First-principles data

When the reaction O-H* + AlMe2(OiPr) → O-AlMe(OiPr)* + CH4 (first ligand exchange) on hydroxylated monoclinic-phase ZrO2(-111) slab with 2.3 on-top OH, 2.3 bridging OH and 2.3 H2O per nm² (1.33 nm² simulation cell) is calculated with r2SCAN+rVV10, the formed Al-O bond length in the final state (FS) is 1.84 Å.